Q: What does HSE06 hybrid DFT give for Ti4Tl2O9 in C2/m?
A: The computed min. direct gap is 4.12 eV, the computed E_g (with SOC) is 3.87 eV and the computed minimum direct band gap with spin-orbit coupling is 4.01 eV.

Task: estimate the HSE06 hybrid DFT result for Ti2In3FeO10 in P2_1.
Answer: computed min. direct gap 3.64 eV

Task: estimate the r²SCAN+rVV10 result for In2Sb2O5Cl2 in P-1.
Answer: computed min. direct gap 3.57 eV and computed E_g (with SOC) 3.56 eV

Q: What does HSE06 hybrid DFT give for zeolite ABW-type LiZnAsO4·H2O?
A: The computed min. direct gap is 5.46 eV and the computed E_g (with SOC) is 5.36 eV.

Task: estimate the HSE06 hybrid DFT result for AgCs5F6 in C2/m.
Answer: computed min. direct gap 4.97 eV and computed E_g (with SOC) 4.91 eV

Q: What does HSE06 hybrid DFT give for CaHfIrO6 in P-31c?
A: The computed min. direct gap is 2.06 eV.

Task: estimate the HSE06 hybrid DFT result for KFeRhCl6 in P312.
Answer: computed min. direct gap 2.61 eV

Q: What does HSE06 hybrid DFT give for SnIn2SrO6 in R-3?
A: The computed min. direct gap is 3.94 eV, the computed E_g (with SOC) is 3.91 eV and the computed minimum direct band gap with spin-orbit coupling is 3.94 eV.

Task: estimate the r2SCAN meta-GGA result for MgCuO2 in I4_1/amd.
Answer: computed min. direct gap 1.69 eV

Task: estimate the HSE06 hybrid DFT result for PaCsCl6 in F-43m.
Answer: computed min. direct gap 4.30 eV, computed E_g (with SOC) 4.12 eV and computed minimum direct band gap with spin-orbit coupling 4.12 eV

Q: What does r²SCAN+rVV10 give for Au2KSbS4 in I222?
A: The computed min. direct gap is 1.16 eV and the computed E_g (with SOC) is 1.09 eV.

Task: estimate the HSE06 hybrid DFT result for Na3Ca3AlSb4 in P63mc.
Answer: computed min. direct gap 1.00 eV, computed E_g (with SOC) 0.88 eV and computed minimum direct band gap with spin-orbit coupling 0.88 eV